Computed values

Within MACE-MPA-0 (machine-learned potential), thallium manganese fluoride (TlMnF3) [Pm-3m, cubic] (+1% [001] uniaxial strain) is found to have a volume of 16 Å³ per atom.
Within PBEsol, Ta1 Zn7 [Fm-3m, cubic] is found to have a density of states within about 0.2 eV of the Fermi level of 0.281 states/eV per atom.